{"compound": "STe₆Zn₇", "space_group": "R-3m", "method": "r²SCAN", "calculated band gap [eV]": 0.00}
{"compound": "Xe", "space_group": "Fm-3m", "lab value": "Xe (solid, Fm-3m): band gap 9.33 eV", "method": "rVV10", "calculated band gap [eV]": 5.72}
{"compound": "Cd₂InSn intermetallic", "space_group": "P2₁/m", "system": "on the lattice of Ag2InSn", "method": "GGA-PBEsol", "density of states within about 0.4 eV of the Fermi energy [states/eV per atom]": 0.380}
{"compound": "strontium zirconium iridium oxide (Sr₂ZrIrO₆)", "space_group": "C2/m", "system": "at 4 GPa", "method": "LDA", "magnetic moment [μ_B/atom]": 0.00}